Calculations on In$_{15}$AlSb$_{16}$ (space group Cm, no. 8) with r2SCAN+rVV10 yield a magnetic moment of 0.0 μB/atom.

Calculations on PtGeTe (space group P213) with r2SCAN yield a magnetic moment of 0.0 μB/atom.

Calculations on RuW7Si16O48 (space group C2) with r2SCAN+U (remark: the magnetic order is undecided) yield a magnetic moment of 0.2 μB/atom.

With r2SCAN+rVV10, we obtain for tuite (Ca$_{3}$(PO$_{4}$)$_{2}$) a magnetic moment of 0.0 μB/atom.

With r2SCAN+rVV10, we obtain for D03 Ta$_{3}$W a magnetic moment of 0.0 μB/atom.

With r2SCAN, we obtain for Ti$_{5}$Hg$_{3}$ (space group P4/mmm, no. 123) (remark: the magnetic order is undecided) a magnetic moment of 0.0 μB/atom.

Calculations on RbNaPdSb$_{2}$ (space group Cmcm, no. 63) with r2SCAN+rVV10 yield a magnetic moment of 0.0 μB/atom.

Calculations on Ca2(O2)F2 (space group C2/m) with r2SCAN+rVV10 yield a magnetic moment of 0.0 μB/atom.